crystal & case & functional & remark & IAO-derived net atomic charge q(O) in the ground state [e] \\
\hline
SiO$_{2}$-covered 4H-SiC(11$\bar{2}$0) & O atom (bonded to 2 Si at 1.64 to 1.65 Å with an angle of 139°; 2.1 Å from the defect's centre; 1.1 Å into the amorphous SiO2 from the interface) at a Si vacancy (charge -2; 0.7 Å into the 4H-SiC from the interface) in a stack & HSE06 & one small model of the interface; atoms move off their sites; not converged with the cell's size & -0.90 \\